DFT results

The reaction Hf(NMe2)4 → HfC8H24N4(H)* (in which the surface's O-H bond parts, with what it took from the surface in brackets; Hf(NMe2)4 = tetrakis(dimethylamido)hafnium) at a full inhibitor layer of dichlorodimethylsilane (bound by SiMe2Cl2 + H* → SiC2H6Cl* + HCl; 3.3 per nm²) on OH-terminated amorphous HfO2 (6.7 OH nm⁻²) (10 Pa gas pressure, 1.19 nm² cell) was studied in transition-state theory on optB88-vdW//r²SCAN+rVV10 (remark: not checked against measurements; one patch of a glass that a learned potential made; with estimated vibrations), where its log10 of the first-order rate constant for reaction of the adsorbed species, in s⁻¹, at 250 °C equals 2.4.
The reaction Ru(EtCp)2 → Ru(EtCp)* + EtCp* (Ru(EtCp)2 = bis(ethylcyclopentadienyl)ruthenium) at a full inhibitor layer of butanoic acid (bound by nPrCOOH → C4H7O2* + ½ H2; 6.1 per nm²) on clean (111) surface of copper (10 Pa gas pressure, 1.48 nm² cell) was studied in transition-state theory on optB88-vdW//r²SCAN+rVV10 (remark: not checked against measurements; a surface atom is drawn up, over an unknown barrier; from a constrained structure, not a true saddle; the inhibitors move aside, over an unknown barrier; with estimated vibrations), where its log10 of the first-order rate constant for reaction of the adsorbed species, in s⁻¹, at 250 °C equals -22.9.
Within transition-state theory on rev-vdW-DF2//r²SCAN+rVV10, the reaction O-H* + Ru(acac)3 → O-Ru(acac)2* + Hacac (Ru(acac)3 = tris(acetylacetonato)ruthenium) at a full inhibitor layer of (dimethylamino)trimethylsilane (bound by SiMe3(NMe2) + H* → SiC3H9* + C2H7N; 2.8 per nm²), less one molecule per cell, on OH-terminated amorphous SiO2 (4.1 OH nm⁻²) (10 Pa gas pressure, 1.45 nm² cell) (remark: not checked against measurements; crowded by its periodic images; from a constrained structure, not a true saddle; one patch of a glass that a learned potential made; the slab has a lower form; the top may be a constrained point on the way into the layer; with estimated vibrations) is found to have a log10 of the first-order rate constant for reaction of the adsorbed species, in s⁻¹, at 250 °C of -7.7.
The reaction Mo(CO)6 → Mo(CO)5* + CO* at a full inhibitor layer of ethanethiol (bound by EtSH → C2H5S* + ½ H2; 5.0 per nm²) on clean (100)-oriented TiN surface (10 Pa gas pressure, 1.78 nm² cell) was studied in transition-state theory on optB88-vdW//r²SCAN+rVV10 (remark: not checked against measurements; its electronic state is in doubt; with estimated vibrations), where its log10 of the first-order rate constant for reaction of the adsorbed species, in s⁻¹, at 250 °C equals -9.8.
The reaction Ru(tmm)(CO)3 → C7H5O3Ru* + H* (by C-H scission; Ru(tmm)(CO)3 = tricarbonyl(trimethylenemethane)ruthenium) at a full inhibitor layer of 1-hexene (bound by BuCHCH2 → C6H11* + ½ H2; 4.4 per nm²) on clean (0001) surface of ruthenium (10 Pa gas pressure, 1.57 nm² cell) was studied in transition-state theory on rev-vdW-DF2//r²SCAN+rVV10 (remark: not checked against measurements; an unconfirmed saddle; the inhibitors move aside, over an unknown barrier; with estimated vibrations), where its log10 of the first-order rate constant for reaction of the adsorbed species, in s⁻¹, at 250 °C equals -8.2.
Within transition-state theory on rev-vdW-DF2//r²SCAN+rVV10, the reaction SiH3(NiPr2) → SiH3* + NiPr2* (SiH3(NiPr2) = (diisopropylamino)silane) at a full inhibitor layer of butanethiol (bound by BuSH → C4H9S* + ½ H2; 6.1 per nm²) on clean (110) surface of tungsten (10 Pa gas pressure, 1.48 nm² cell) (remark: not checked against measurements; from a constrained structure, not a true saddle; the inhibitors move aside, over an unknown barrier; with estimated vibrations) is found to have a log10 of the first-order rate constant for reaction of the adsorbed species, in s⁻¹, at 250 °C of -55.9.